[r2SCAN+rVV10] AgGa₃ intermetallic [Pm3̄m]: magnetic moment per atom = 0.00 μ_B/atom
[DFT-HSE06] LuBi₃O₆ (lutetium bismuth oxide) [P2/c]: theoretical E_g (direct) = 2.42 eV